Simulation summary

1. TaNb3O8 (Cmmm), -1% biaxial strain in the (001) plane: PBEsol (remark: doubtful) strain energy 2.712 meV per atom
2. orthorhombic Au₂GeP₂ (Cmcm): MACE-MPA-0 (machine-learned potential) (remark: without LO-TO splitting) highest-frequency Γ mode without LO–TO splitting 493 1/cm